{"formula": "Mg substituting for one Al atom at a depth of 5.7 Å in Al-terminated NiAl(100)", "xc": "rev-vdW-DF2", "z(Mg) − z(top atoms of clean surface) [Å]": -5.71, "shift of Mg from its lattice site [Å]": 0.02, "nearest-neighbor Mg–Ni distance [Å]": 2.55, "nearest-neighbor Mg–Al distance [Å]": 2.87, "Bader charge on Mg [e]": 1.50, "greatest distance moved by a host atom [Å]": 0.09}